an isolated pair of neutral Sb and Bi atoms, lowest electronic state found, classical scattering by the repulsive part of the potential, Bi striking Sb at rest, by laboratory energy by scalar-relativistic r2SCAN (remark: not checked against measurements) → stopping cross section due to elastic nuclear collisions at 272 eV 772 eV Å², stopping cross section due to elastic nuclear collisions at 815 eV 1530 eV Å², stopping cross section due to elastic nuclear collisions at 2716 eV 2980 eV Å², stopping cross section due to elastic nuclear collisions at 8149 eV 4960 eV Å²
isolated system of one neutral copper atom and one neutral mercury atom, projectile: Cu, target: Hg at rest, energy: lab frame, scattering: classical, potential: repulsive part, state: lowest found by scalar-relativistic r2SCAN (remark: not checked against measurements) → stopping cross section due to elastic nuclear collisions at 132 eV 225 eV Å², stopping cross section due to elastic nuclear collisions at 395 eV 432 eV Å², stopping cross section due to elastic nuclear collisions at 1317 eV 809 eV Å², stopping cross section due to elastic nuclear collisions at 3950 eV 1360 eV Å²
isolated system of one neutral beryllium atom and one neutral nitrogen atom, projectile: N, target: Be at rest, energy: lab frame, scattering: classical, potential: repulsive part, state: lowest found by scalar-relativistic r2SCAN (remark: not checked against measurements) → stopping cross section due to elastic nuclear collisions at 255 eV 120 eV Å², stopping cross section due to elastic nuclear collisions at 766 eV 152 eV Å², stopping cross section due to elastic nuclear collisions at 2554 eV 176 eV Å², stopping cross section due to elastic nuclear collisions at 7663 eV 157 eV Å²
isolated system of one neutral gallium atom and one neutral lead atom, projectile: Ga, target: Pb at rest, energy: lab frame, scattering: classical, potential: repulsive part, state: lowest found by scalar-relativistic r2SCAN (remark: not checked against measurements) → stopping cross section due to elastic nuclear collisions at 134 eV 244 eV Å², stopping cross section due to elastic nuclear collisions at 401 eV 478 eV Å², stopping cross section due to elastic nuclear collisions at 1337 eV 906 eV Å², stopping cross section due to elastic nuclear collisions at 4010 eV 1500 eV Å²
isolated system of one neutral boron atom and one neutral tungsten atom, projectile: W, target: B at rest, energy: lab frame, scattering: classical, potential: repulsive part, state: lowest found by scalar-relativistic r2SCAN (remark: not checked against measurements) → stopping cross section due to elastic nuclear collisions at 1801 eV 472 eV Å², stopping cross section due to elastic nuclear collisions at 5402 eV 832 eV Å², stopping cross section due to elastic nuclear collisions at 18006 eV 1340 eV Å², stopping cross section due to elastic nuclear collisions at 54019 eV 1840 eV Å²
isolated system of one neutral aluminum atom and one neutral barium atom, projectile: Al, target: Ba at rest, energy: lab frame, scattering: classical, potential: repulsive part, state: lowest found by scalar-relativistic r2SCAN (remark: not checked against measurements) → stopping cross section due to elastic nuclear collisions at 120 eV 151 eV Å², stopping cross section due to elastic nuclear collisions at 359 eV 249 eV Å², stopping cross section due to elastic nuclear collisions at 1196 eV 407 eV Å², stopping cross section due to elastic nuclear collisions at 3589 eV 575 eV Å²
an isolated pair of neutral F and Mg atoms, lowest electronic state found, classical scattering by the repulsive part of the potential, Mg striking F at rest, by laboratory energy by scalar-relativistic r2SCAN (remark: not checked against measurements) → stopping cross section due to elastic nuclear collisions at 228 eV 236 eV Å², stopping cross section due to elastic nuclear collisions at 684 eV 343 eV Å², stopping cross section due to elastic nuclear collisions at 2279 eV 484 eV Å², stopping cross section due to elastic nuclear collisions at 6838 eV 569 eV Å²
isolated system of one neutral silicon atom and one neutral cobalt atom, projectile: Si, target: Co at rest, energy: lab frame, scattering: classical, potential: repulsive part, state: lowest found by scalar-relativistic r2SCAN (remark: not checked against measurements) → stopping cross section due to elastic nuclear collisions at 148 eV 181 eV Å², stopping cross section due to elastic nuclear collisions at 443 eV 334 eV Å², stopping cross section due to elastic nuclear collisions at 1477 eV 548 eV Å², stopping cross section due to elastic nuclear collisions at 4430 eV 758 eV Å²